First-principles data

* TiO₂:Sb,N (α-PbO₂ structure, 2 Sb_Ti and 2 N_O per cell of 8 f.u.), lowest arrangement found, stress-free, space group Pc: HSE06 on r2SCAN+rVV10 geometries (remark: not checked against measurements; the α-PbO2-type cell's phonons weren't tested) calculated band gap Eg 2.99 eV
* antipolar Pbca phase of Hf₀.₅Zr₀.₅O₂ with 6.25% Si substitution on the cation sublattice, coherent with the (001) plane of the polar phase at -3% biaxial strain, in its own most stable orientation, one SQS supercell (Hf₁₅Zr₁₅Si₂O₆₄): DFT-PBEsol (remark: not checked against measurements) calculated band gap Eg (counting any defect levels) 3.60 eV
* monoclinic (P21/c) HfO2 with Al on 12.5% of the cation sites and compensating vacancies on 3.12% of the O sites, with the dopants clustered on neighbouring sites, fully relaxed Hf₂₈Al₄O₆₂ supercell: HSE06 on r2SCAN+rVV10 geometries (remark: not checked against measurements) calculated band gap Eg (counting any defect levels) 5.41 eV
* Al-doped tetragonal (P42/nmc) HfO₂ with Al on 6.25% of cation sites and compensating vacancies on 1.56% of O sites, coherent with the (111) plane of the polar phase at +1% biaxial strain, in its own most stable orientation, one SQS supercell (Hf₃₀Al₂O₆₃): HSE06 on r2SCAN+rVV10 geometries (remark: not checked against measurements; the tetragonal cell is distorted, and is tetragonal only on average) calculated band gap Eg (counting any defect levels) 5.95 eV
* polar orthorhombic Hf₀.₅Zr₀.₅O₂ (space group 29) with a cation-site Ti fraction of 12.5%, no applied stress, Hf₁₄Zr₁₄Ti₄O₆₄ quasirandom supercell (one configuration), homogeneous reversal via polar-spacer layer interchange: HSE06 on r2SCAN+rVV10 geometries (remark: another path to the same state is lower) calculated band gap Eg (at the transition state) 5.02 eV
* layered hexagonal (held flat) GaN with Gd on 16.7% of the cation sites, clamped to the wurtzite phase's (0001) plane at 0% biaxial strain, one quasi-random Ga40Gd8N48 cell: HSE06 on r2SCAN+rVV10 geometries (remark: this method missed its lab check; 4f levels left out) calculated band gap Eg (counting any defect levels) 2.81 eV
* antipolar orthorhombic (Pbca) Hf₀.₅Zr₀.₅O₂ doped with 6.25 cat.% Pb, charge-compensated by oxygen vacancies on 3.12% of the O sites, unstressed, disorder represented by a single Hf₁₅Zr₁₅Pb₂O₆₂ quasirandom cell: HSE06 on r2SCAN+rVV10 geometries (remark: not checked against measurements) calculated band gap Eg (counting any defect levels) 4.14 eV
* parallel bilayer of CdI2-type ZnCl2 on H-MoTe2 in AbA BcA stacking, stacking notation starts at the bottom, capitals mark anions, common in-plane lattice imposed on the layers: HSE06 on r2SCAN+rVV10 geometries (remark: not checked against measurements) calculated band gap Eg 1.54 eV
* Be-doped polar orthorhombic ZrO₂ (Pca2₁) with Be on 3.12% of cation sites and charge-compensating vacancies on 1.56% of O sites, no applied stress, one quasirandom Zr₃₁BeO₆₃ supercell, single-domain homogeneous reversal, Pbcm-mediated, O crossing from one side of the cation planes to the other: HSE06 on r2SCAN+rVV10 geometries calculated band gap Eg (at the transition state) 4.61 eV
* 4-formula-unit perovskite SrTiO₃ cell containing 1 In and 1 Nb in place of Ti atoms, most stable configuration found, fully relaxed cell, P1 symmetry: DD-PBE0 on r2SCAN+rVV10 geometries (remark: not checked against measurements) calculated band gap Eg 4.10 eV
* Y-doped monoclinic Hf₀.₅Zr₀.₅O₂ (P21/c) with Y on 6.25% of cation sites and charge-compensating vacancies on 1.56% of O sites, unstressed, disorder represented by a single Hf₁₅Zr₁₅Y₂O₆₃ quasirandom cell: DFT (LDA) (remark: not checked against measurements) calculated band gap Eg (counting any defect levels) 3.64 eV
* La-doped polar orthorhombic HfO₂ (Pca2₁) with La on 6.25% of cation sites and charge-compensating vacancies on 1.56% of O sites, (111) film, equibiaxial strain 0%, one SQS realization, cell contents Hf₃₀La₂O₆₃: HSE06 on r2SCAN+rVV10 geometries (remark: not checked against measurements) calculated band gap Eg (counting any defect levels) 5.05 eV
* polar orthorhombic HfO₂ (space group 29) with a cation-site Si fraction of 6.25%, (111) film, equibiaxial strain +2%, one SQS realization, cell contents Hf₃₀Si₂O₆₄: HSE06 on r2SCAN+rVV10 geometries (remark: not checked against measurements; the polar phase is strongly distorted) calculated band gap Eg (counting any defect levels) 6.03 eV
* boron-doped wurtzite AlN (16.7% of cation sites), (0001) film, equibiaxial strain +2%, one SQS realization, cell contents Al₄₀B₈N₄₈: HSE06 on r2SCAN+rVV10 geometries (remark: this method missed its lab check) calculated band gap Eg (counting any defect levels) 5.41 eV
* zb-Al₀.₆₇Sc₀.₃₃N:Gd with Gd on 16.7% of cation sites, unstressed, disorder represented by a single Al₂₄Sc₁₆Gd₈N₄₈ quasirandom cell: r2SCAN+rVV10 (remark: the same calculation in HSE06 missed its lab check; 4f levels left out) calculated band gap Eg (counting any defect levels) 2.72 eV
* Ga-doped monoclinic Hf₀.₅Zr₀.₅O₂ (P21/c) with Ga on 12.5% of cation sites and charge-compensating vacancies on 3.12% of O sites, coherent with the (001) plane of the polar phase at +2% biaxial strain, in its own most stable orientation, one SQS supercell (Hf₁₄Zr₁₄Ga₄O₆₂): DFT (LDA) (remark: not checked against measurements) calculated band gap Eg (counting any defect levels) 3.70 eV
* stack of α-In2Se3-type Ga2Se3 (fourfold side down), α-In2Se3-type Ga2Se3 (fourfold side down) and α-In2Se3-type Ga2Se3 (fourfold side up) (bottom to top) in AbBcA BaAcB AcBbA stacking, atomic planes listed from the bottom, A/B/C for anions and a/b/c for cations: rev-vdW-DF2 (remark: not checked against measurements; rough, as the gap is nearly or fully closed) calculated band gap Eg 0.05 eV
* SrTiO₃–BaZrO₃ perovskite superlattice with (111) orientation, 3/1 cation-layer period, stress-free, P1 symmetry: DFT (LDA) (remark: not checked against measurements) calculated band gap Eg 2.23 eV
* GaN in the flat-layer P6_3/mmc-type hexagonal structure (planarity imposed), with Mg on 12.5% and Si on 12.5% of cation sites, unstressed, disorder represented by a single Ga₃₆Mg₆Si₆N₄₈ quasirandom cell: HSE06 on r2SCAN+rVV10 geometries (remark: this method missed its lab check) calculated band gap Eg (counting any defect levels) 2.78 eV
* wurtzite GaN with Ti on 18.8% of the cation sites and compensating vacancies on 6.25% of the cation sites, stress-free, one quasi-random Ga36Ti9N48 cell: DFT-r2SCAN (remark: the same calculation in HSE06 missed its lab check) calculated band gap Eg (counting any defect levels) 2.14 eV
* 180° domain wall on (100) in polar orthorhombic (Pca21) HfO₂, with the tetragonal pattern reversed and the polar layers in register, at +1% biaxial strain across the polar axis: HSE06 on r2SCAN+rVV10 geometries (remark: not checked against measurements) calculated band gap Eg (of a single domain, on the supercell's k-mesh) 6.09 eV, calculated band gap Eg (with the walls, on the supercell's k-mesh) 5.77 eV, valence-band offset relative to a single domain 0.25 eV, conduction band edge relative to a single domain's -0.07 eV
* polar orthorhombic (Pca21) ZrO2 with La on 6.25% of the cation sites, Y on 6.25% of the cation sites and compensating vacancies on 3.12% of the O sites, stress-free, one quasi-random Zr28La2Y2O62 cell: DFT-HSE06 (remark: not checked against measurements; the polar phase is strongly distorted) calculated band gap Eg (counting any defect levels) 5.23 eV
* Pb-doped polar orthorhombic HfO₂ (Pca2₁) with Pb on 3.12% of cation sites and charge-compensating vacancies on 1.56% of O sites, unstressed, disorder represented by a single Hf₃₁PbO₆₃ quasirandom cell: DFT (LDA) (remark: not checked against measurements) calculated band gap Eg (counting any defect levels) 3.06 eV
* tetragonal (P42/nmc) HfO2 with La on 6.25% of the cation sites, Sc on 6.25% of the cation sites and compensating vacancies on 3.12% of the O sites, stress-free, one quasi-random Hf28La2Sc2O62 cell: HSE06 on r2SCAN+rVV10 geometries (remark: not checked against measurements; the tetragonal cell is distorted, and is tetragonal only on average) calculated band gap Eg (counting any defect levels) 5.88 eV